DFT results

According to DFT (r2SCAN), W3Mn in Cmmm has a minimum optical phonon frequency ω_min at the Γ point (imaginary modes negative) of 86.62 cm^-1.